With r2SCAN+D3(BJ), we obtain for U2S3OCl4 (space group R3m) (remark: doubtful: the cell and its end members may not have kept one structure) an enthalpy of mixing ΔH_mix from the R-3m end members UO2Cl2 and US2Cl2 of 9.346 meV/atom.
With LDA+U, we obtain for U2SO3Cl4 (space group R3m) (remark: doubtful: the cell and its end members may not have kept one structure) an enthalpy of mixing ΔH_mix from the R-3m end members UO2Cl2 and US2Cl2 of 14.13 meV/atom.